Calculated properties

## cubic cesium vanadium nitride CsVN₂ [Fd-3m, No. 227], Nb_V center, 1/8 substitution
HSE06 results
substitution energy: -0.09 eV

## cubic intermetallic TiIrCuAl(110) [F-43m, No. 216], t_film = 6.4 Å
r2SCAN+D3(BJ)-ATM results
surface energy: 2.15 J/m²

## B2 nickel monoaluminide [Pm-3m, No. 221], Cd_Ni center, 1/16 substitution
PBEsol results
density of states within about 0.4 eV of the Fermi level: 0.405 states/eV per atom

## orthorhombic intermetallic Ca₅Zn₂Al [Fmmm, No. 69], neutral Al_Zn center, 32-atom supercell, elemental reference states
r2SCAN+D3(BJ) results
formation energy: 0.13 eV

## L12 Pd₃Fe
SevenNet-l3i5 (machine-learned potential) results
volume: 14.8 Å³ per atom

## orthorhombic intermetallic Ni₂AuGa [Pmma, No. 51]
PBEsol results
lowest optical phonon at the zone centre (negative if imaginary): 71.60 cm⁻¹

## rhombohedral CsSrBr₃ (cesium strontium bromide) [R3c, No. 161], (11-20) surface, t_film = 12.5 Å
SCAN+rVV10 results
remark: doubtful: it includes the strain energy of another functional's geometry
surface energy: 0.28 J/m²

## orthorhombic barium calcium cadmium arsenide BaCaCdAs₂(100) [Cmc2₁, No. 36], t_film = 4.4 Å
HSE06 results
ionization potential: 2.91 eV